Simulation summary

- amorphous SiO2 surface with Si-CH3 species at an areal density of 4.1 nm⁻², C atom (in a molecule with no bond to the surface; bonded to 2 C and Si) of intact adsorbed SiPh(OMe)3, areal coverage of 0.69 per square nanometer: HSE06 ΔSCF on r²SCAN+rVV10 geometries (remark: its lab check passed, but had no case like this; one small patch, and a learned potential made the glass) C 1s XPS peak position on a binding-energy scale zeroed at the adsorbate-free surface's vacuum level and calibrated with one measured line 288.78 eV